First-principles data

With DFT (r2SCAN), we obtain for a Sn_Sb center (next to 1 Ga and 3 In) in trigonal InGa₂AsSb₂ (space group P3m1) (site fraction 1/8) a substitution energy of 0.66 eV.

Calculations on a Co_Ga center in rhombohedral gallium(II) sulfide (space group R-3m) (site fraction 1/14) with rVV10 yield a substitution energy of 1.58 eV.

With PET-OMat-S (machine-learned potential), we obtain for a B_C center (next to 1 Mo and 3 Si) in rhombohedral WMoSi₃C₅ (space group R3m) (site fraction 1/20) a substitution energy of 1.18 eV.

With hybrid DFT (HSE06), we obtain for a Ta_Ti center (site 1 of 3) in tetragonal Ti₅Rh₃ (space group P4/mmm) (site fraction 1/20) a substitution energy of 1.24 eV.